Simulation summary

| Crystal | Case | Method | Remark | Mean energy of the second-lowest majority-spin Ta d level in the conduction band (above the valence band edge) [eV] | Bottom of the second-lowest majority-spin Ta d level in the conduction band (above the valence band edge) [eV] | Top of the second-lowest majority-spin Ta d level in the conduction band (above the valence band edge) [eV] | Filling of the second-lowest majority-spin Ta d level in the conduction band [%] | Share on Ta of the second-lowest majority-spin Ta d level in the conduction band [%] |
|---|---|---|---|---|---|---|---|---|
| β-Ga2O3:Ta (C2/m) with [Ta] = 1.6×10²¹ cm⁻³ (4.17% of the Ga sites) | periodic array of neutral dopants, site beside 6 O, at the undoped r2SCAN lattice, no spin-orbit coupling | r2SCAN meta-GGA | not checked against measurements | 4.77 | 4.61 | 5.00 | 0.0 | 69 |
| InGaZnO4 (R3m) with Ta on 25% of the In sites (3.1×10²¹ cm⁻³) | crystal with Ga and Zn in separate layers, periodic array of neutral dopants, at the undoped r2SCAN lattice, no spin-orbit coupling | r2SCAN meta-GGA | not checked against measurements; its carriers are neither clearly free nor bound | 4.01 | 3.65 | 4.38 | 0.0 | 63 |